crystal  space group  system  functional  result
ordered CsAuBr2.5Cl0.5  #42  (001) plane strained biaxially by -1.5%  DFT (PBE)  maximum first-shell Cs–neighbour separation r_max 4.072 angstrom; strain perpendicular to the (001) plane 0.893 %
Co4NiSi10  R-3m  +2.4% biaxial strain in the (10-10) plane  PET-OMAD-S (machine-learned potential)  strain energy per atom 12.96 meV atom⁻¹; average in-plane stress (tensile positive) 6.498 GPa
VNbTaN3  #174  (0001) plane strained biaxially by -4.5%  PET-MAD-S 1.6 (machine-learned potential)  cell volume per atom 10.0 A^3/atom
PtAgW2  #25  keeping the W2CoPt lattice  r2SCAN meta-GGA  avg. NN distance r_NN 2.649 angstrom; Ag-site bond length averaged over the 12 nearest neighbours 2.721 angstrom
CdNa2Se2O6  #166  -  MACE-MPA-0 (machine-learned potential)  ΔE_f -1.33 eV/atom
zirconium orthosilicate  #4  -  DFT (PBEsol)  Si-site bond length averaged over the 7 nearest neighbours 2.073 angstrom
Cd2MgS3  #71  -  MACE-MPA-0 (machine-learned potential)  cell volume per atom 19.9 A^3/atom
AlIn2AsSb2  #156  at a pressure of 2 GPa  SevenNet-l3i5+D3(BJ) (machine-learned potential)  lowest zone-centre optic mode frequency (negative when imaginary) 22.45 cm^-1